Calculated properties

ordered WS0.5Se1.5 (#164), P-3m1 order with 5% unlike pairs; GFN1-xTB (tight binding); calculated minimum direct band gap: 1.964 eV
In2Al2As2SbP (#6), +2% biaxial strain in the (100) plane; GW (G₀W₀@PBEsol); calculated minimum direct band gap: 0.770 eV